DFT results

[GGA-PBEsol] intermetallic SrPt2Al2 (I4/mmm), wavelength: 633, thickness: 10: chroma = 22, solar absorption efficiency of a flat surface = 31 %, daylight transmittance at a film thickness of 10 nm = 39 %, width of the hyperbolic energy window = 0.00 eV, polarization contrast in reflectance at 633 nm = 8 points, volume-normalized absorption cross-section of a small spherical particle in water, averaged over λ = 400–700 nm = 29.0 μm² per μm³